DFT results

monoclinic Ga<sub>5</sub>P<sub>3</sub>As<sub>2</sub> [C2], -3% biaxial strain in the (010) plane; r2SCAN meta-GGA; atomic volume: 20 Å³ per atom